(100)-oriented CaSbO4 surface (P-1), film 15.4 angstroms in thickness by HSEsol → electron affinity 3.84 eV
AcFBrI (R3m), free-standing 2D crystal, 3-layer-thick film by optB86b-vdW (remark: doubtful) → electron affinity 3.19 eV
(100)-oriented distorted perovskite strontium hafnium sulfide surface, film 10.6 angstroms in thickness by vdW-DF3-opt1 → electron affinity 4.57 eV
Zr3S2Se4, neutral S-on-Se antisite (site 2 of 2) in a sheet, 27-atom cell by hybrid DFT (HSE06) → electron affinity 4.94 eV